Simulation summary

crystal, space group, method, result
half-Heusler LiMgSb, -, r²SCAN, electron effective mass 0.39 m₀
allabogdanite (Fe2P), Pnma, r²SCAN, "spin polarisation P of the electric current 36 %; ωp,min over all directions 1.52 eV; plasma frequency maximized over polarization directions 1.57 eV; ρλ figure of merit 51.0 10⁻¹⁶ Ω m²; best-axis resistivity scaling figure of merit ρ0 × λ 48.6 10⁻¹⁶ Ω m²; ρλ along the worst axis 55.0 10⁻¹⁶ Ω m²"
BiTaO4, C2/c, r2SCAN+rVV10, total magnetic moment per atom 0.00 μB per atom
LuCu2Si2, I4/mmm, r²SCAN, ρ(300 K) 10.0 μΩ·cm
Ti2Sn, I4/mmm, r²SCAN, maximum local magnetic moment 0.76 Bohr magnetons; magnetic polarization J 0.00 T; magnitude of the spin polarization at the Fermi level 0.0 %; energy gain of the FM state over the most stable alternative spin configuration -4.1 meV per magnetic atom
hexagonal RbNa2Nb3O9, "P6mm, #183", HSE06, calculated energy gap 4.52 eV
monoclinic LaBiSb2O8, "C2, #5", r²SCAN, ion-clamped dielectric constant 4.51; wavenumber of the lowest optical phonon at the Γ point 86 cm⁻¹; highest phonon frequency at Γ with the non-analytical term correction 718 cm⁻¹; average polar-mode frequency ⟨ω⟩ 162 cm⁻¹
Pd6S, P-31c, r2SCAN+rVV10, "degree of current spin polarization (negative when minority-spin dominated) 0.0 %; root mean square Fermi velocity 3.45 10⁵ m/s; ωp,min over all directions 3.12 eV; ρλ figure of merit 15.7 10⁻¹⁶ Ω m²; best-axis resistivity scaling figure of merit ρ0 × λ 15.4 10⁻¹⁶ Ω m²; ρλ along the worst axis 16.1 10⁻¹⁶ Ω m²"